| crystal | symmetry | case | observed | method | remark | result |
|---|---|---|---|---|---|---|
| Bi2Se3 | - | neutral Bi vacancy in a sheet, 35-atom cell | - | HSEsol | - | calculated maximum gap around the Fermi energy 1.279 eV; calculated ε(lowest unoccupied) − ε(highest occupied) 0.163 eV; maximum local spin moment 0.228 μB |
| sodium sulfide (NaS₂) | No. 122 | neutral Na-site vacancy (6-fold site), supercell size: 24 atoms | - | GGA-PBE | - | avg. 1NN radial relaxation around the defect (+ outward, − inward) 0.103 Å; maximum host-atom displacement 0.384 Å |
| NbNBr | No. 156 | - | - | SCAN | - | density of electronic states g(E) within roughly 0.4 eV on either side of the Fermi level 0.443 states/eV per atom |
| (100) tetragonal SrHfO₃ surface | No. 140 | slab thickness = 5.7 Å | bulk SrHfO3 (cubic perovskite, Pm-3m): band gap = 6.1 eV | GGA-PBEsol | doubtful | calculated band gap 3.59 eV |